DFT results

With MN15-L, we obtain for AlGaBSb3 (space group Imm2) a theoretical electronic band gap of 0.25 eV.

Calculations on SnCuAuMg (space group F-43m) with HSE03 yield a theoretical electronic band gap of 0.00 eV.

With PET-OMat-S (machine-learned potential), we obtain for In3Ta2HfTi6 (space group Cmmm) an arithmetic mean of the Voigt and Reuss shear moduli of 37.35 GPa, a Young's modulus E in the Hill approximation of 100.2 GPa, an isotropic Poisson ratio (VRH) of 0.342, a polycrystalline longitudinal sound velocity of 4.259 km/s, an aggregate shear-wave velocity V_S of 2.086 km/s and a Debye temperature from elastic constants of 261.9 K.

Calculations on Mo5Ta (space group P2/m) (-2% uniaxial strain parallel to [100]) with r2SCAN yield a longest center-to-vertex distance in the Ta coordination polyhedron of 2.777 angstrom and an average Poisson strain of 0.666 %.